Simulation summary

With r2SCAN ΔSCF, we obtain for Ga on the Zn site in InGaZnO4 (P2/m) (Ga and Zn ordered in rows, charge +1, atom: Zn with 5 O at 1.95 to 2.42 Å, 3.3 Å from the defect) (remark: such values missed their lab check, which had only other elements) a Zn 2p core-level binding energy shift from the defect-free crystal of 0.46 eV, an initial-state contribution to the Zn 2p core-level shift relative to the perfect crystal of 0.47 eV and a screening contribution to the Zn 2p binding-energy shift with respect to the pristine crystal of -0.01 eV.
With r2SCAN+rVV10, we obtain for the band of the Si-H stretch of SiH bonded to three Si (9 modes per cell) on Si(111) with 100% of its topmost atoms present as Si–H (one H each) (cell covering 1.2 square nanometres) (remark: not checked against measurements; this method's intensities are noisy on Si and Ge, and weak ones by twofold or more) an IR band intensity per simulation cell (electric field along the surface normal) of 140 km/mol.
With ωB97M-V//ωB97X-D3(BJ), we obtain for I loss from GeI3⁺ to give GeI2⁺ in the gas phase (remark: not checked against measurements) an E_diss at 0 K of 2.28 eV.
With ωB97M-V//PBE0-D3(BJ), we obtain for the gas-phase reaction [LaF3]2 → 2 LaF3 (remark: not checked against measurements) a dissociation enthalpy ΔH at 298 K of 216.6 kJ/mol, a reaction Gibbs energy, Δ_rG, at T = 298 K and p = 1 bar of 165 kJ/mol, a reaction Gibbs energy, Δ_rG, at T = 500 K and p = 1 bar of 127 kJ/mol and a reaction Gibbs energy, Δ_rG, at T = 700 K and p = 1 bar of 90 kJ/mol.
Calculations on an isolated pair of neutral F and Ba atoms (lowest electronic state found) with scalar-relativistic r2SCAN yield an energy spacing of the two most stable electronic configurations identified at an interatomic distance of 0.35 Å of 0.05 eV, an energy spacing of the two most stable electronic configurations identified at an interatomic distance of 0.4 Å of 0.08 eV, an energy spacing of the two most stable electronic configurations identified at an interatomic distance of 0.45 Å of 0.77 eV, an energy spacing of the two most stable electronic configurations identified at an interatomic distance of 0.5 Å of 0.03 eV, an energy spacing of the two most stable electronic configurations identified at an interatomic distance of 0.6 Å of 0.18 eV and an energy spacing of the two most stable electronic configurations identified at an interatomic distance of 0.7 Å of 0.62 eV.
Calculations on the CHCHCHCCCHO/Ru(10-11) adsorption system with r2SCAN+rVV10//rev-vdW-DF2 (remark: the same calculation in rev-vdW-DF2 missed its lab check) yield a ΔE_form with CH4, H2O and H2 gases as the energy reference of 5.44 eV.
Calculations on an isolated pair of neutral H and Pt atoms (lowest electronic state found, positive if the Pt end is positive) with scalar-relativistic r2SCAN yield a dipole moment μ at an interatomic distance of 0.3 Å of 0.17 D, a dipole moment μ at an interatomic distance of 0.35 Å of 0.23 D, a dipole moment μ at an interatomic distance of 0.4 Å of 0.27 D, a dipole moment μ at an interatomic distance of 0.45 Å of 0.30 D, a dipole moment μ at an interatomic distance of 0.5 Å of 0.31 D and a dipole moment μ at an interatomic distance of 0.6 Å of 0.35 D.
With DD-PBE0 on HSE06 geometries, we obtain for Y substituting for Hf in baddeleyite-type HfO2 (charge 0, spin 1/2, about C1 symmetry, nucleus: O with 2 Hf at 2.14 to 2.16 Å and 1 Y at 2.37 Å, with the most spin) (remark: a lower, rearranged state exists) a ¹⁷O A_iso of -41.1 MHz, a uniaxial hyperfine constant b of the oxygen-17 nucleus (A∥ = a + 2b) of -116 MHz, an e²qQ/h for ¹⁷O of -13.9 MHz and a Voronoi atomic spin population ρ of 0.776 electrons.
With r2SCAN+rVV10, we obtain for the band of the rock of CH3 bonded to Si (mixed with the antisymmetric Si-C stretch of CH3 bonded to Si; the lower in wavenumber of 2 such; 2 modes per cell) at the reacting site after the step O-H* + SiMe3(NMe2) → O-SiMe3* + HNMe2 on amorphous Al2O3 with 7.2 OH/nm² (cell covering 1.1 square nanometres) (remark: one small patch, and a learned potential made the glass; the product may have lower forms) a contribution of the assigned motion to the band of 73 %.
With CCSD(T)//ωB97X-D3(BJ), we obtain for the reaction Zn(SiH3)2(g) + e⁻ → Zn(SiH3)(g) + SiH3⁻(g) (remark: not checked against measurements) a minimum energy thermochemically required for the reaction at 0 K of 1.52 eV.
With r2SCAN on r2SCAN+rVV10 geometries, we obtain for a surface O atom (bonded to Si; accepting an H bond from N, accepting an H bond from O; 0.4 Å below the adsorbate-free surface's top heavy atom) beside reacted SiMe3(NEt2) (turned into C7H20NSi (with H from the slab, with no bond to the surface)) on amorphous SiO2 with 4.1 OH per nm² (coverage 0.69 per nm²) (remark: one small patch, and a learned potential made the glass; the surface is metastable, as it has a lower form; other products may be lower) a Bader charge on O in the ground state of -1.52 e and a final-state Bader charge of O, including the core-hole charge of -0.85 e.
With scalar-relativistic LDA, we obtain for an isolated Al⁰–Ir⁰ atom pair (b = 0 trajectory on the lowest electronic state found, as a function of relative translational energy) (remark: not checked against measurements) a r_min at 300 eV of 0.789 Å, a r_min at 1000 eV of 0.559 Å and a r_min at 3000 eV of 0.390 Å.
Calculations on the CH3C(O)O/Mo(111) adsorption system with rev-vdW-DF2 yield a shortest O-Mo distance (adsorbate O, surface Mo) of 2.13 Å, a r_max(C–H), adsorbate-internal bonds of 1.10 Å, a C-C bond length of the adsorbed species of 1.50 Å and a r_max(C–O), adsorbate-internal bonds of 1.30 Å.
Calculations on H loss from adsorbed CH3CH to give CH2CH* and H* on β-Mo2N(001) with Mo/N termination with r2SCAN+rVV10//rev-vdW-DF2 (remark: the same calculation in rev-vdW-DF2 missed its lab check) yield a reaction barrier measured from the adsorbed reactant of 0.43 eV.
With r²SCAN, we obtain for Ta (Im-3m) (under uniaxial strain perpendicular to (111), in-plane lattice parameters fixed) (remark: past the first instability in r2SCAN) a strain energy at 27% tensile strain of 685.2 meV/atom, a strain energy at 30% tensile strain of 800.7 meV/atom, a strain energy at 33% tensile strain of 919.6 meV/atom, a strain energy at 36% tensile strain of 1040.8 meV/atom, a strain energy at 39% tensile strain of 1163.7 meV/atom and a strain energy at 42% tensile strain of 1287.3 meV/atom.
Calculations on the first intermediate in the aqueous cleavage of the Si-Si bond of Si(OH)2F-SiH3 (a cluster model of silicon) by HF2⁻ (3 further explicit waters, etchant at 1 mol/L, associative path; at this point: adduct) with B3LYP-D4/C-PCM yield a length of the Si–Si bond to the leaving group of 2.352 Å.